Calculated properties

| compound | space group | functional | modulus of rigidity [GPa] | Young's modulus (Y) [GPa] |
|---|---|---|---|---|
| trigonal Hf₄TiAl₃C₇ | No. 156 | r2SCAN | 171 | 405 |
| scheelite-type BaWO4 | I41/a | r²SCAN+U | 26 | 69 |